Simulation summary

rev-vdW-DF2 gives Ti substituting for one Al atom in the top layer of Al/Ni-terminated NiAl(110) a height of Ti relative to the top atomic plane of the clean surface of 0.03 angstrom, a displacement Δr of Ti from its nominal lattice site of 0.03 angstrom, a distance from the titanium atom to its nearest nickel neighbor of 2.52 angstrom, a distance from the titanium atom to its nearest aluminum neighbor of 2.89 angstrom, a Ti Bader charge of 1.19 e and a maximum host-atom displacement of 0.07 angstrom.
rev-vdW-DF2 predicts that stepped Rh(211) with one Rh atom at a depth of 2.2 Å replaced by Ti has a height of Ti relative to the top atomic plane of the clean surface of -2.15 angstrom, a displacement Δr of Ti from its nominal lattice site of 0.09 angstrom, a distance from the titanium atom to its nearest rhodium neighbor of 2.53 angstrom, a Ti Bader charge of 1.41 e and a maximum host-atom displacement of 0.03 angstrom.
rev-vdW-DF2 predicts that the Pd(111) slab with a single Ti-for-Pd substitution at 2.3 Å depth has a height of Ti relative to the top atomic plane of the clean surface of -2.18 angstrom, a displacement Δr of Ti from its nominal lattice site of 0.09 angstrom, a distance from the titanium atom to its nearest palladium neighbor of 2.67 angstrom, a Ti Bader charge of 1.50 e and a maximum host-atom displacement of 0.04 angstrom.
rev-vdW-DF2 predicts that Ti in place of one Al atom in the top plane of the Al-terminated θ-CuAl2(001) surface has a height of Ti relative to the top atomic plane of the clean surface of -0.09 angstrom, a displacement Δr of Ti from its nominal lattice site of 0.74 angstrom, a distance from the titanium atom to its nearest aluminum neighbor of 2.69 angstrom, a distance from the titanium atom to its nearest copper neighbor of 2.72 angstrom, a Ti Bader charge of 0.86 e and a maximum host-atom displacement of 0.90 angstrom.